At the r²SCAN on HSE06 geometries level, a substitutional Pt impurity (Pt_Si) in diamond cubic elemental silicon (charge -1, spin 1/2, about C1 symmetry, nucleus: Si with 4 Si at 2.35 to 2.36 Å, 5.97 Å from the atom with the most spin, mean of 2 alike) (remark: not the lowest state that a search found; the ground state is unsure; the isotropic part lacks core polarization) shows an isotropic hyperfine interaction with the ²⁹Si nucleus of -36.7 MHz and an A_dip(²⁹Si) (A∥ = A_iso + 2A_dip) of -4.08 MHz.

According to HSE06, Zr on Si's site next to interstitial O in alpha-quartz SiO2 (P3221) (charge +2, spin 1, about C1 symmetry, nucleus: Si with 4 O at 1.56 to 1.91 Å, 2.76 Å from the atom with the most spin) (remark: the isotropic part lacks core polarization) has an isotropic hyperfine interaction with the ²⁹Si nucleus of -10.6 MHz and an A_dip(²⁹Si) (A∥ = A_iso + 2A_dip) of -2.76 MHz.

At the r²SCAN on HSE06 geometries level, the C–P complex (C_i–P_Si) in 4H-carborundum (4H polytype, charge 0, spin 1/2, on the hexagonal site of Si, about Cs symmetry, nucleus: Si with 5 C at 1.86 to 2.21 Å, 2.21 Å from the atom with the most spin, mean of 2 alike) (remark: the isotropic part lacks core polarization) shows an isotropic hyperfine interaction with the ²⁹Si nucleus of -46.7 MHz and an A_dip(²⁹Si) (A∥ = A_iso + 2A_dip) of -3.12 MHz.

According to DD-PBE0 on HSE06 geometries, C on Si's site next to O on N's site in β-Si3N4 (P63/m) (charge -2, spin 1/2, on the N site with 3 Si at a mean 1.74 Å, about C1 symmetry, nucleus: Si with 4 N at 1.72 to 1.77 Å, 3.04 Å from the atom with the most spin) (remark: the isotropic part lacks core polarization) has an isotropic hyperfine interaction with the ²⁹Si nucleus of -17.8 MHz and an A_dip(²⁹Si) (A∥ = A_iso + 2A_dip) of -2.60 MHz.